According to r2SCAN, Ag5Sr6 [No. 71] has a R(450 nm) of 43 %, a R(550 nm) of 44 %, a R(633 nm) of 53 % and a R(650 nm) of 54 %.